compound & symmetry & case & functional & remark & result \\
\hline
SiH2Cl2 on Co/Si-terminated CoSi(100) with 3.4 preadsorbed CH2CHCH2 per nm² & - & slab cell with a surface area of 1.17 nm² & rev-vdW-DF2 & this method missed its lab check on clean surfaces; the layer rearranges into a higher form than its reference, and a lower one may exist; an adsorbed state may be short-lived; it may split as it lands & adsorption energy (negative if bound) -1.07 eV; change in adsorption energy from the clean surface (positive if weaker) 0.59 eV \\
alpha-Al2O3 & - & Be substituting for Al, charge +2, C3 symmetry, local vibrational mode: the only one, 2-fold degenerate & r2SCAN meta-GGA & its lab check passed, but had no case like this; the ground state's spin is unsure; may lie within the host's longitudinal optical band & harmonic wavenumber 914 cm-1; harmonic wavenumber (from the fewer displacements used to compare functionals) 916 cm-1 \\
rutile GeO2 & P42/mnm & Mg at an interstitial site, +2 charge state, 1 × 10²⁰ defects per cm³, excluding phonon scattering by free carriers & PBEsol (partly with r²SCAN force constants) + T-matrix and Boltzmann transport & the same calculation in r2SCAN missed its lab check on dopants that give free carriers; the defect's scattering is probably a little low & mean phonon-defect scattering rate (1.5 THz) 3.6 ns⁻¹; mean phonon-defect scattering rate (2 THz) 13 ns⁻¹; mean phonon-defect scattering rate (3 THz) 82 ns⁻¹; mean phonon-defect scattering rate (4 THz) 200 ns⁻¹; mean phonon-defect scattering rate (6 THz) 140 ns⁻¹; mean phonon-defect scattering rate (8 THz) 130 ns⁻¹ \\
single adatom of W on the Rh(111) substrate capped with one pseudomorphic Cu layer & - & - & RPBE & the same calculation in r2SCAN+rVV10 missed its lab check on metal adatoms; the adatom is metastable, as it's lower once it enters or rearranges the surface; it's partly embedded in the top layer; the added element's arrangement is assumed & adsorption energy from the free atom (negative if bound) -4.347 eV \\
pristine GaAs(110) & - & C atom (bonded to 3 H and N; one of 6 alike) of intact adsorbed SiH(NMe2)3, surface coverage 0.74 nm⁻² & r²SCAN+rVV10 & - & shortest bond length C-H 1.09 Å; longest bond length C-H 1.10 Å; bond length C-N 1.46 Å; height above the adsorbate-free surface's top heavy atom 4.0 Å \\
amorphous Ga-Zn-O with Ga:Zn = 2:1 & - & Ga atom (bonded to 5 O; 3.54 Å from the defect) at interstitial H (charge -1; as H on metal; nearest metals Zn at 1.7 Å, Ga at 1.7 Å, Ga at 2.8 Å, Ga at 3.0 Å and Ga at 3.4 Å) & HSE06 on r²SCAN geometries & such values missed their lab check; a learned potential made the glass; usually not the lowest form at this charge & quadrupole coupling C_Q of ⁷¹Ga -20.9 MHz \\
O vacancy with 2 N in place of 2 O beside it near the interface of amorphous Al2O3 on ZnO(11-20) & - & 0.5 Å deep in a-Al2O3, measured from interface 1 & HISS & one site in one model; the glass itself may hold the carrier; a nearby site is lower; a lower state of another sort isn't counted; the same calculation in HSE06 missed its lab check & transition level above valence band of ZnO (+2/+1) 0.72 eV \\
amorphous In-Zn-O with In:Zn = 1:3 & - & In atom (bonded to 4 O; to 5 O without the defect; 2.14 Å from the defect) at an O vacancy (charge 0; the missing O was bonded to 1 In and 3 Zn; nearest metals Zn at 1.5 Å, Zn at 1.5 Å, In at 2.1 Å, Zn at 2.5 Å and Zn at 3.0 Å) & LAK on r²SCAN geometries & such values missed their lab check, which had only other elements; a learned potential made the glass; it may ionize in a larger cell; the sign means little, as η is near 1 & quadrupole coupling C_Q of ¹¹⁵In 161 MHz \\
Mo3Si & Pm-3n & Ar trapped at a vacancy of Mo, 10 Mo and 4 Si around the argon atom & r²SCAN+rVV10 on rescaled r²SCAN geometries & not checked against measurements; the small cell strains the interstitial, raising its energy & binding energy of interstitial Ar to the vacancy (positive if they attract, without zero-point energy) 7.13 eV; binding energy of interstitial Ar to the vacancy (positive if they attract, with zero-point energy from r2SCAN) 7.14 eV \\
cubic O3Y2 & Ia-3 & diffusion of interstitial Sb, path: the lowest for long-range travel, charge -1 & HSE06 hybrid DFT & not checked against measurements & migration barrier 1.64 eV \\
gaseous SnCp(OH) & - & name: (cyclopentadienyl)(hydroxo)tin & binary-encounter-Bethe (BEB) theory on G0W0 levels//ωB97X-D3(BJ) & not checked against measurements & electron-impact ionization rate coefficient (Maxwellian electrons, kT = 2 eV) 8.9e-16 m³/s; electron-impact ionization rate coefficient (Maxwellian electrons, kT = 3 eV) 5.8e-15 m³/s; electron-impact ionization rate coefficient (Maxwellian electrons, kT = 5 eV) 3.2e-14 m³/s; electron-impact ionization rate coefficient (Maxwellian electrons, kT = 10 eV) 1.4e-13 m³/s \\
hydroxylated m-HfO2(-111) (2.3 terminal OH and 2.3 μ-OH per nm²) & - & band of the Hf-O stretch of OH bonded to Hf (one mode per cell) at the reacting site before the step O-H* + O-Hf(OH)3* → (O)2Hf(OH)2* + H2O (earlier: HfCl4 binds at O-H and loses Cl as HCl, then H2O replaces the grafted group's Cl with OH, releasing HCl (three times)), 1.3 nm² per periodic cell & r²SCAN+rVV10 & - & mean length of the stretching bonds 1.919 Å; Cartesian force constant between the bond's two atoms (along the bond) 24.7 eV/Å²; share of the named motion in the band 63 % \\
the reaction Ni(tmeda)Cl2* → Ni(CH3N(CH3)CH2CHN(CH3)CH3)Cl2* + H* on Ni/Si-terminated NiSi(010) (axes b < a < c) & - & tmeda: tetramethylethylenediamine & r²SCAN+rVV10//rev-vdW-DF2 & this method puts whole depositions too far uphill; may be bound too weakly, as this method favours another spin & reaction energy (each species adsorbed separately) -0.44 eV \\
Si2N2O & Cmc21 & Co on Si's site, charge 0, spin 5/2, about C1 symmetry, nucleus: N with 2 Si at 1.71 to 1.72 Å and 1 Co at 1.84 Å, 1.84 Å from the atom with the most spin & r²SCAN on HSE06 geometries & the sign means little, as η is near 1 & quadrupole coupling eQVzz/h of ¹⁴N 0.25 MHz \\
BAs (F-43m) with 6.25% of the As atoms replaced by Ge (2.3×10²¹ cm⁻³) & - & periodic dopants in charge state q = 0, undoped lattice parameters from r2SCAN, w/o SOC & HSE06 on r²SCAN geometries & not checked against measurements; the Fermi level is uncertain & Fermi level below the valence band edge 0.568 eV; Fermi level below the conduction band edge 2.219 eV \\
Al(111)/w-AlN(0001)/Al(111) capacitor in short circuit & - & 8 cation planes thick, fcc Al strained to fit the film, abrupt single-domain model, polarized from bottom to top, with one N vacancy in the layer of cation plane 4 from the bottom, one per 58 Å², neutral cell & LDA on r²SCAN+rVV10 geometries & not checked against measurements; an electrode reconstructed & vacancy formation energy (relative to N2 at 0 K, uncorrected) 5.81 eV \\